Crystal  Symmetry  System  Theory  Remark  Result  experimental value
Ca  -  (110) film, about 14 Å thick, with Sr for the outermost Ca  DFT-PBEsol  -  work function φ 2.6 eV  -
TiZrCN  P4mm  -  WC  doubtful: it includes the strain energy of another functional's geometry  enthalpy of formation -1.4 eV/atom  -
SnBiSbTe4  P21/m  -  rev-vdW-DF2  doubtful: the gap is so narrow that the bands may be inverted  hole eff. mass (directional harmonic avg.) 0.069 m_e  -
ordered Ta₀.₇₅Nb₀.₂₅Bi  C2  -  DFT-PBE  -  density ρ 13.17 g/cc; mean nearest-neighbour distance 2.879 angstrom; lattice parameter along the a axis 5.432 angstrom; unit-cell edge length b 12.57 angstrom; length of lattice vector c 5.432 angstrom; cell angle beta (conventional cell) 90.38 °  -
TiW2  Fmmm  (100) surface, 4.8 Å film  DFT-PBEsol  -  computed bandgap 0.0 eV  -
WMo3N4  P-6m2  neutral N vacancy (next to 3 Mo and 3 W), 32-atom cell  DFT-PBE  -  near-Fermi-level density of states (DOS, window half-width ≈ 0.4 eV) 0.440 states/eV per atom  -
ordered Ta₀.₅Nb₀.₅P  Cm  -  DFT-PBE  doubtful  isotropic shear modulus μ (Hill approximation) 108.8 GPa; Young's modulus (Voigt–Reuss–Hill average) 275.4 GPa; Poisson's ratio (Voigt–Reuss–Hill average) 0.266; longitudinal sound velocity vl (polycrystalline) 6.249 km s⁻¹; transverse acoustic velocity vT in polycrystalline form 3.528 km s⁻¹; θD from the mean sound velocity 464.1 K  -
Zr₃Ge₃N₈  R3  substitutional Sb on the Zr site, substitution level 1/6  DFT-PBEsol  -  ΔE_sub 5.3 eV  -
CoNi₂Si₆(001)  Immm  22.9 Å thin film  DFT-PBE  -  mean nearest-neighbour distance 2.318 angstrom; geometric slab thickness excluding atomic radii 21.02 angstrom; shortest interatomic distance 2.264 angstrom  -
Hf₅N₅S₂  C2/m  -  DFT (r2SCAN)  -  near-Fermi-level density of states (DOS, window half-width ≈ 0.4 eV) 0.087 states/eV per atom  -
LiCaIrH₆  F4̄3m  substitutional Cd on the Li site, substitution level 1/4  DFT-PBE  -  lattice parameter along the a axis 7.050 angstrom; average distance from the impurity site to the 12 nearest atoms 2.623 angstrom; change in average atomic volume 0.966 %  -
TaNbO₅  C2/m  neutral vacancy on the Ta sublattice, 28-atom supercell  DFT-PBE  doubtful: the moment doesn't fit the electron count, so bands are partly filled on this k-mesh  total magnetization of the cell 0.786 Bohr magnetons; maximum atom-resolved spin moment 0.401 Bohr magnetons  -
3R-MoSSe  R3m  -  PBE+D3(BJ)  -  computed smallest valence-to-conduction band gap at the same k-point 1.667 eV  -
Na₂SbNbO₆  Fm3̄m  -  DFT-PBE  -  compression modulus 172 GPa  -
InAlS₃  R32  substitutional Zn on the In site, substitution level 1/6  DFT-PBE  doubtful  total magnetization of the cell 1 Bohr magnetons  -
SiV2MoO10  P-4  -  PBE+D3(BJ)  -  low-frequency dielectric constant 13  -
Zn2CdHgSe4  P-42m  -  PET-OMAD-S+D3(BJ) (machine-learned potential)  -  compression modulus 62 GPa  -
Cu₂H  C2/m  neutral vacancy on the H sublattice, 36-atom cell, H-rich growth conditions  MACE-MPA-0 (machine-learned potential)  -  formation energy -0.2 eV  -
ordered Mg₀.₄Zn₀.₆O  Imm2  neutral vacancy on the O sublattice (site 2 of 3), 30-atom supercell, elemental reference states  DFT-PBEsol  -  formation energy 4.8 eV  -
MgBe2As2  P-3m1  (11-20) surface, 15.1 Å film  DFT-PBEsol  -  surface energy σ 0.8 J/m2  -
TiCrC2  R-3m  (11-20) surface, 5.9 Å film  r2SCAN+rVV10  doubtful: it includes the strain energy of another functional's geometry  surface energy σ 3.3 J/m2  -
TiSi2-type TiGe₂(100)  -  6.2 Å thin film  rev-vdW-DF2  -  near-Fermi-level density of states (DOS, window half-width ≈ 0.2 eV) 0.878 states/eV per atom  -
MgCd4ZnSeS5  Pm  -  DFT (LDA)  -  atomic volume 23 A^3/atom  -
Ba₂HfSi₂O₈  P4bm  -  DFT (LDA)  -  enthalpy of formation -3.4 eV/atom  -
PbTe  Fm-3m  (110) surface, 4.5 Å film  r2SCAN+rVV10  -  ionization energy 4.9 eV  PbTe (Fm-3m): ionisation energy 5 eV (photoemission threshold)
Cr₃CuN  Pm3̄m  -  DFT (r2SCAN)  -  atomic volume 11 A^3/atom  -
zinc-blende GaSb  F-43m  Si substituting for Ga, 25% Si  DFT-PBE  -  computed energy gap between occupied and unoccupied states 0.000 eV  -
beta-GaAlO₃(100)  -  17.5 Å thin film  DFT-PBE  doubtful: it includes the strain energy of another functional's geometry  surface energy σ 0.6 J/m2  -
AlCu  P1̄  substitutional Ag on the Cu site (site 1 of 3), 20% Ag substitution  DFT (r2SCAN)  -  near-Fermi-level density of states (DOS, window half-width ≈ 0.4 eV) 0.202 states/eV per atom  -
γ-CuTi-type TiAg  -  -  RPBE  -  near-Fermi-level density of states (DOS, window half-width ≈ 0.2 eV) 0.442 states/eV per atom; average Fermi velocity 4.120 10⁵ m/s  -
ordered Ga₀.₈Al₀.₂P(100)  Imm2  5.8 Å thin film  DFT-PBE  -  conduction band minimum below the vacuum level 5.0 eV  -
ordered Sb₂S₀.₅Te₂.₅  P1  neutral S-on-Te antisite defect (site 4 of 5), 30-atom supercell, elemental reference states  PBE+D3(BJ)  -  formation energy -0.2 eV  -